DFT results

Na$_{i}$ in α-quartz silicon dioxide (P3$_2$21) (net charge +1 e) was studied in DFT (r2SCAN), where its average partial charge from Bader analysis of 2 oxygen atoms 3.5 Å away from the defect center equals -1.63 e and its atoms-in-molecules (AIM) charge of one oxygen atom 3.6 Å from the defect's center equals -1.63 e.